r²SCAN predicts that trigonal Ba₃O₉PaTi₂ [No. 164] has a magnetic moment at the Pa site of 0.04 Bohr magnetons and a magnetic moment at the Ti site of 0.34 Bohr magnetons.

r2SCAN+rVV10 gives trigonal Fr₃H₂I [No. 164] an absolute value of the nuclear quadrupole coupling constant of iodine of 108 MHz and a highest I NQR frequency of 32.3 MHz.

r²SCAN predicts that Ba3GaN3 [P63/m] has a valence-band hole effective mass within the ab plane of 13 mₑ and a hole eff. mass (c direction) of 0.46 mₑ.

r²SCAN predicts that orthorhombic Co₅Hf₆Ni [No. 71] has a μ0M of 0.24 T and a spin polarization at EF of 18 %.

r²SCAN gives rhombohedral As₃NSe₄Y₈ [No. 166] a CIELAB lightness of 49, a CIE a* of -7, a CIELAB b* of -13 and a CIELAB chroma of 15.

r²SCAN gives monoclinic Cu₃In₂O₁₆P₄ [No. 14] a single-crystal elastic constant C11 of 154 GPa, a single-crystal elastic constant C12 of 83.7 GPa, a single-crystal elastic constant C13 of 34.8 GPa, a single-crystal elastic constant C22 of 205 GPa, a single-crystal elastic constant C23 of 71.4 GPa and a single-crystal elastic constant C33 of 153 GPa.

r2SCAN+rVV10 predicts that triclinic BrMoTe₄ [No. 2] has a single-crystal elastic constant C44 of 8.9 GPa, a single-crystal elastic constant C55 of 9.9 GPa, a single-crystal elastic constant C66 of 10.6 GPa, a single-crystal elastic constant C14 of -0.8 GPa, a single-crystal elastic constant C15 of -0.2 GPa and a single-crystal elastic constant C16 of -0.2 GPa.

r²SCAN predicts that K3RhF6 [C2/m] has a formation energy per atom of -2.6 eV per atom.